First-principles data

| formula | symmetry | method | remark | mixing enthalpy with respect to Cmc21 Si$_2$As$_2$O and Cmc21 Ge$_2$As$_2$O [meV/atom] |
|---|---|---|---|---|
| Si3GeAs4O2 | P1 | DFT-HSE06 | doubtful: it includes the strain energy of another functional's geometry | -2.801 |